Bi2Ti2O7 (Fd-3m) by r2SCANh => net spin moment 0.0 Bohr magnetons per atom
trigonal Be3 P4 Sb2 (P-3m1) by r2SCAN+rVV10 => net spin moment 0.0 Bohr magnetons per atom
LaTiSbS6 (Pnma) by r2SCAN+rVV10 => net spin moment 0.0 Bohr magnetons per atom
orthorhombic Ag1 Al2 Cr1 (Pmm2) by r²SCAN => net spin moment 0.0 Bohr magnetons per atom
CuBO3 (Pmma) by r2SCAN+U+rVV10 => net spin moment 0.0 Bohr magnetons per atom
tetragonal B2 Mn4 Si1 W1 (I4/mcm) by r²SCAN (remark: the magnetic order is undecided) => net spin moment 0.0 Bohr magnetons per atom
Au2TaF3 (R-3m) by r²SCAN => net spin moment 0.0 Bohr magnetons per atom
triclinic H11 Ir2 Mn4 (P1) by r²SCAN => net spin moment 0.0 Bohr magnetons per atom